Calculated properties

With DFT-PBEsol, we obtain for Ni3B [Pnma, orthorhombic] (external pressure of 3 GPa) a density of states within about 0.4 eV of the Fermi energy of 0.871 states/eV per atom.
Calculations on Ti3Ta3Al2C4 [P-3m1, trigonal] ([1-100]–[0001] shear strain: +4.5%) with DFT-r2SCAN yield a density of states within about 0.4 eV of the Fermi energy of 0.293 states/eV per atom.
Calculations on Ti2IrNiSi2 [P21/m] with WC yield a density of states within about 0.4 eV of the Fermi energy of 0.674 states/eV per atom.
Calculations on black As (external pressure of 2 GPa) with optB88-vdW yield a density of states within about 0.4 eV of the Fermi energy of 0.085 states/eV per atom.
Calculations on WTiAl10 [P312] with DFT-PBE (remark: doubtful) yield a density of states within about 0.4 eV of the Fermi energy of 0.476 states/eV per atom.
With DFT (LDA), we obtain for Ti6Ni7Ga16 [Fm-3m, cubic] (external pressure of 4.5 GPa) a density of states within about 0.4 eV of the Fermi energy of 0.425 states/eV per atom.
Calculations on ZrTiGe2 [Pmmn] with SCAN yield a density of states within about 0.4 eV of the Fermi energy of 0.415 states/eV per atom.
With DFT-PBEsol, we obtain for NbSn2 [Fddd, orthorhombic] (+1.2% uniaxial strain parallel to [001]) a density of states within about 0.4 eV of the Fermi energy of 0.531 states/eV per atom, a ΔE vs. the undeformed cell of 1.596 meV atom⁻¹ and a uniaxial stress (+ tensile, − compressive) of 1.909 GPa.
With r2SCAN+D3(BJ), we obtain for Ta3Hf4VSi8 [Pmm2, orthorhombic] a density of states within about 0.4 eV of the Fermi energy of 0.450 states/eV per atom.
Calculations on NbTiSi4 [C2/m, monoclinic] ((001)-plane biaxial strain: +1.5%, cell clamped out of plane) with DFT-r2SCAN yield a density of states within about 0.4 eV of the Fermi energy of 0.391 states/eV per atom, a ΔE vs. the undeformed cell of 5.947 meV atom⁻¹ and an average in-plane stress (tensile positive) of 4.420 GPa.
Calculations on Hf3Mo3C4Si2 [P-3m1] with DFT-PBE yield a density of states within about 0.4 eV of the Fermi energy of 0.464 states/eV per atom.
Calculations on MoC [P3m1, trigonal] ((0001)-plane biaxial strain: +1.5%) with DFT (LDA) (remark: doubtful: the average over energy may be far from the value at the Fermi level itself, and can even change the other way) yield a density of states within about 0.4 eV of the Fermi energy of 0.444 states/eV per atom.